| compound | symmetry | system | theory | remark | conduction-band effective mass [m0] |
|---|---|---|---|---|---|
| CdMn2ZnTe4 | R3m | uniaxially strained by -0.8% along [11-20] | DFT-PBE | doubtful: the gap is so narrow that the bands may be inverted | 0.82 |
| Pb6S5Se | P-3m1 | (0001) plane strained biaxially by +1.5% | DFT (r2SCAN) | - | 0.18 |